{"formula": "Ba3SbAs", "sg": "Pnma, no. 62", "xc": "DD-r2SCANH with spin-orbit coupling", "computed band gap [eV]": 1.68}
{"formula": "Li3IrH6", "sg": "P-31m, no. 162", "xc": "DFT-HSE06", "computed band gap [eV]": 4.80}
{"formula": "Ba2HF3", "sg": "Pn-3m, no. 224", "xc": "DFT-HSE06", "computed band gap [eV]": 4.41}
{"formula": "α-PbO2-type manganese(II) fluoride", "xc": "r2SCAN+U+rVV10", "computed band gap [eV]": 3.61, "experimental value": "MnF2 (phase not stated): band gap 9.9 eV (polymorph uncertain)"}
{"formula": "RbLiCu2Cl4", "sg": "I222, no. 23", "xc": "DFT-HSE06", "computed band gap [eV]": 3.73}
{"formula": "MgInSiN3", "sg": "C2221, no. 20", "xc": "DFT-r2SCAN", "computed band gap [eV]": 2.18}
{"formula": "Mg3WN4", "sg": "Pmn21, no. 31", "xc": "DFT-r2SCAN", "computed band gap [eV]": 4.12}
{"formula": "Co(CO3)F", "sg": "P2/c", "xc": "r2SCAN+U+rVV10", "computed band gap [eV]": 1.25}
{"formula": "NbV3S8", "sg": "Cm, no. 8", "xc": "DFT-r2SCAN", "computed band gap [eV]": 0.11}
{"formula": "LaNi3Au2", "sg": "P6/mmm, no. 191", "xc": "DFT-PBEsol", "computed band gap [eV]": 0.00}
{"formula": "Ag4WO5", "sg": "C2/m, no. 12", "xc": "DFT-HSE06", "computed band gap [eV]": 2.51}
{"formula": "W7Se10S12", "sg": "P1, no. 1", "xc": "DFT-HSE06", "computed band gap [eV]": 1.89}
{"formula": "PdS2O7", "sg": "I4/m", "xc": "DFT-HSE06", "computed band gap [eV]": 2.38}
{"formula": "SrAg5Bi3", "sg": "P-3, no. 147", "xc": "DFT-r2SCAN", "computed band gap [eV]": 0.00}
{"formula": "Nb2RuTe6", "sg": "C2/m, no. 12", "xc": "r2SCAN+rVV10", "computed band gap [eV]": 0.00}
{"formula": "C6H2O2N4Se9S2", "sg": "C2, no. 5", "xc": "HSE06+D3", "computed band gap [eV]": 2.20}
{"formula": "HfNbSi2", "sg": "I4/mmm, no. 139", "xc": "DFT-r2SCAN", "computed band gap [eV]": 0.00}
{"formula": "Cs2ZnSn", "sg": "I41/amd, no. 141", "xc": "DFT-r2SCAN", "computed band gap [eV]": 0.14}
{"formula": "BaPdO2", "sg": "Pnma, no. 62", "xc": "DFT-HSE06", "computed band gap [eV]": 3.32}
{"formula": "Mo3Bi", "sg": "P2/m, no. 10", "xc": "r2SCAN+rVV10", "computed band gap [eV]": 0.00}
{"formula": "Ca7B2", "sg": "P63/m, no. 176", "xc": "DFT-r2SCAN", "computed band gap [eV]": 0.00}
{"formula": "HfTiO4", "sg": "P-421m", "xc": "r2SCAN+U", "computed band gap [eV]": 2.86, "experimental value": "HfTiO4 (orthorhombic, Pbcn): optical gap 3.42 eV (film, annealed, indirect allowed transition, XPS Hf:Ti 0.38:0.62, optical absorption)"}
{"formula": "SrGeO2", "sg": "Pbcm, no. 57", "xc": "DFT-r2SCAN", "computed band gap [eV]": 2.69}
{"formula": "Ba3Si(BF4)4F6", "sg": "P1, no. 1", "xc": "DFT-r2SCAN", "computed band gap [eV]": 8.91}
{"formula": "P2SI4", "sg": "Fdd2, no. 43", "xc": "DFT-HSE06", "computed band gap [eV]": 2.70}
{"formula": "BaRh2Ge2As4", "sg": "P-1, no. 2", "xc": "DFT-r2SCAN", "computed band gap [eV]": 0.00}
{"formula": "Cs2HgS", "sg": "Fm-3m, no. 225", "xc": "DFT-HSE06", "computed band gap [eV]": 2.50}
{"formula": "Cu3InO6", "sg": "P-3m1", "xc": "DFT-r2SCAN", "computed band gap [eV]": 0.00}
{"formula": "Pb3TiO4", "sg": "R3m, no. 160", "xc": "r2SCAN+U+rVV10", "computed band gap [eV]": 0.00}
{"formula": "LiGd2HI4", "sg": "Pmma, no. 51", "xc": "DFT-HSE06", "computed band gap [eV]": 0.73}
{"formula": "SrCa2In2N4", "sg": "P-3m1", "xc": "DFT-r2SCAN", "computed band gap [eV]": 0.00}
{"formula": "TiTcO4", "sg": "P-421m", "xc": "DFT-HSE06", "computed band gap [eV]": 2.16}